Simulation summary

Formula, Symmetry, System, Theory, Result, expt.
ScFeIr2, Fm-3m, -, r2SCAN meta-GGA, ρ_calc 13.40 g cm⁻³; formation energy ΔEcp relative to the most competing phases 97 meV/atom; crystal binding energy relative to isolated atoms 6.30 eV atom⁻¹; density of states at the Fermi level 0.23 per eV per atom, -
orthorhombic Cd2Ga3P3Se2, Cmc21, NM calculation, r²SCAN+rVV10, ρ_calc 4.92 g cm⁻³; crystal binding energy relative to isolated atoms 3.33 eV atom⁻¹, -
orthorhombic CuBe4Zn3P5, Imm2, -, r2SCAN meta-GGA, ρ_calc 3.83 g cm⁻³; formation energy ΔEcp relative to the most competing phases 42 meV/atom; crystal binding energy relative to isolated atoms 3.37 eV atom⁻¹, -
rhombohedral InRuO4, R-3m, -, r2SCAN meta-GGA, ρ_calc 7.45 g cm⁻³; formation energy ΔEcp relative to the most competing phases 199 meV/atom; crystal binding energy relative to isolated atoms 4.52 eV atom⁻¹; density of states at the Fermi level 0.22 per eV per atom, -
orthorhombic YAu4P2F, Cmce, -, r²SCAN+rVV10, ρ_calc 10.27 g cm⁻³; formation energy ΔEcp relative to the most competing phases 73 meV/atom; crystal binding energy relative to isolated atoms 4.49 eV atom⁻¹, -
orthorhombic NiP, Pbca, -, r²SCAN+rVV10, ρ_calc 6.01 g cm⁻³; crystal binding energy relative to isolated atoms 4.71 eV atom⁻¹; density of states at the Fermi level 0.284 per eV per atom, -
cubic Sc2WN4, Fd-3m, -, r2SCAN meta-GGA, ρ_calc 6.43 g cm⁻³; crystal binding energy relative to isolated atoms 6.44 eV atom⁻¹, -
tetragonal Ti4CrC5, I4/m, -, r2SCAN meta-GGA, ρ_calc 5.11 g cm⁻³; formation energy ΔEcp relative to the most competing phases 41 meV/atom; crystal binding energy relative to isolated atoms 6.77 eV atom⁻¹; density of states at the Fermi level 0.27 per eV per atom, -
monoclinic Y2AgCuO4, C2/m, -, r2SCAN meta-GGA, ρ_calc 5.41 g cm⁻³; formation energy ΔEcp relative to the most competing phases 75 meV/atom; crystal binding energy relative to isolated atoms 5.83 eV atom⁻¹, -
triclinic FeSi3P5, P1, -, r²SCAN+rVV10, ρ_calc 3.47 g cm⁻³; formation energy ΔEcp relative to the most competing phases 41 meV/atom; crystal binding energy relative to isolated atoms 4.37 eV atom⁻¹, -
rhombohedral Mg2Be2ON2, R-3m, -, r²SCAN+rVV10, ρ_calc 3.27 g cm⁻³; formation energy ΔEcp relative to the most competing phases 3 meV/atom; crystal binding energy relative to isolated atoms 5.17 eV atom⁻¹, -
Li2MnAlH6, Fm-3m, -, r2SCAN meta-GGA, ρ_calc 2.29 g cm⁻³; crystal binding energy relative to isolated atoms 2.49 eV atom⁻¹, -
MnHfN2, I41/amd, -, r²SCAN+U, ρ_calc 9.37 g cm⁻³; formation energy ΔEcp relative to the most competing phases -64 meV/atom, -
orthorhombic V2P, Pnnm, NM calculation, r2SCAN meta-GGA, ρ_calc 5.77 g cm⁻³; crystal binding energy relative to isolated atoms 5.09 eV atom⁻¹; density of states at the Fermi level 0.622 per eV per atom, -
Zr3O, Cmmm, -, r2SCAN meta-GGA, ρ_calc 6.76 g cm⁻³; formation energy ΔEcp relative to the most competing phases -9 meV/atom; crystal binding energy relative to isolated atoms 6.49 eV atom⁻¹; density of states at the Fermi level 0.44 per eV per atom, -
orthorhombic BiSb2Se5, Pnnm, -, r²SCAN+rVV10, ρ_calc 6.35 g cm⁻³; formation energy ΔEcp relative to the most competing phases 10 meV/atom; crystal binding energy relative to isolated atoms 3.01 eV atom⁻¹, -
SrAl3B, P4mm, -, r2SCAN meta-GGA, ρ_calc 3.06 g cm⁻³; formation energy ΔEcp relative to the most competing phases 29 meV/atom; crystal binding energy relative to isolated atoms 4.05 eV atom⁻¹; density of states at the Fermi level 0.20 per eV per atom, -
Si3B22C4, Cm, -, r2SCAN meta-GGA, ρ_calc 2.58 g cm⁻³; formation energy ΔEcp relative to the most competing phases 65 meV/atom; crystal binding energy relative to isolated atoms 6.27 eV atom⁻¹, -
monoclinic RhAs4, P21/m, -, r²SCAN+rVV10, ρ_calc 6.88 g cm⁻³; formation energy ΔEcp relative to the most competing phases 67 meV/atom; crystal binding energy relative to isolated atoms 3.94 eV atom⁻¹; density of states at the Fermi level 0.09 per eV per atom, -
ScSn3Bi5, P-6m2, -, r²SCAN+rVV10, ρ_calc 8.64 g cm⁻³; formation energy ΔEcp relative to the most competing phases 213 meV/atom; crystal binding energy relative to isolated atoms 3.02 eV atom⁻¹; density of states at the Fermi level 0.64 per eV per atom, -
rock salt NiO, -, -, r²SCAN+U+rVV10, ρ_calc 6.84 g cm⁻³, density 6.69 g/cm³ (293 K)
monoclinic CaCoC, P21/c, -, r2SCAN meta-GGA, ρ_calc 4.29 g cm⁻³; formation energy ΔEcp relative to the most competing phases 34 meV/atom; crystal binding energy relative to isolated atoms 4.93 eV atom⁻¹; density of states at the Fermi level 0.14 per eV per atom, -
trigonal KCo3O4, P3121, -, r²SCAN+U, ρ_calc 4.44 g cm⁻³; formation energy ΔEcp relative to the most competing phases 53 meV/atom, -
tetragonal KMn2AsTe, I4mm, -, r²SCAN+rVV10, ρ_calc 4.51 g cm⁻³; formation energy ΔEcp relative to the most competing phases -7 meV/atom; crystal binding energy relative to isolated atoms 3.43 eV atom⁻¹, -
VMoCoAgZnSi, P-1, -, r2SCAN meta-GGA, ρ_calc 8.38 g cm⁻³; formation energy ΔEcp relative to the most competing phases 102 meV/atom; crystal binding energy relative to isolated atoms 4.23 eV atom⁻¹; density of states at the Fermi level 0.55 per eV per atom, -
Ca2La2O5, C2/m, -, r2SCAN meta-GGA, ρ_calc 4.76 g cm⁻³; formation energy ΔEcp relative to the most competing phases 97 meV/atom; crystal binding energy relative to isolated atoms 6.29 eV atom⁻¹, -
orthorhombic CoRhBi3, Cmmm, -, DFT-LDA, ρ_calc 11.94 g cm⁻³; density of states at the Fermi level 0.94 per eV per atom, -
P3N5, P21/c, -, r2SCAN meta-GGA, ρ_calc 2.99 g cm⁻³; crystal binding energy relative to isolated atoms 4.66 eV atom⁻¹, P3N5 (α): density 2.77 g/cm³
tetragonal SrCr3Si, P4/nmm, -, r2SCAN meta-GGA, ρ_calc 4.67 g cm⁻³; formation energy ΔEcp relative to the most competing phases 70 meV/atom; crystal binding energy relative to isolated atoms 3.53 eV atom⁻¹, -
monoclinic Ir2O3, Pm, -, r2SCAN meta-GGA, ρ_calc 12.94 g cm⁻³; formation energy ΔEcp relative to the most competing phases 64 meV/atom; crystal binding energy relative to isolated atoms 5.34 eV atom⁻¹; density of states at the Fermi level 0.55 per eV per atom, -
rhombohedral Bi4Se5, R-3m, -, r²SCAN+rVV10, ρ_calc 7.66 g cm⁻³; formation energy ΔEcp relative to the most competing phases 3 meV/atom; crystal binding energy relative to isolated atoms 3.04 eV atom⁻¹; density of states at the Fermi level 0.03 per eV per atom, -
Ni5SnO4(BO3)2, P21/c, -, r²SCAN+U, ρ_calc 5.63 g cm⁻³; formation energy ΔEcp relative to the most competing phases 48 meV/atom, -